Computed values

Crystal  System  Functional  Remark  net reaction energy of the Ar impact, relaxed slab with Ar and all ejecta at rest, against the untouched slab and free projectile [eV]
reconstructed variant of F-bearing amorphous SiO2  one impact of a neutral 50 eV Ar atom, normal incidence, impact line 0.81 Å from a top F atom and 1.47 Å from a Si atom 1.3 Å below the top, slab at 0 K  r2SCAN  not checked against measurements; a longer run might end differently; one trajectory, not a mean; a learned potential made the glass  2.98